First-principles data

crystal	system	theory	remark	partial charge of the reacting Ru atom at the transition state from Bader analysis [e]	partial charge of the reacting Hf atom at the transition state from Bader analysis [e]	partial charge of the reacting N atom at the transition state from Bader analysis [e]
bare Ru(0001)	reaction Hf(NMe2)4 → Hf(NMe2)3* + NMe2* (Hf(NMe2)4 = tetrakis(dimethylamido)hafnium) at a full inhibitor layer of diethyl sulfide (bound by Et2S → C2H5S* + C2H5*; 2.5 per nm²), 1.57 nm² cell	r²SCAN+rVV10	an unconfirmed saddle; the inhibitors move aside, over an unknown barrier	0.22	2.39	-1.09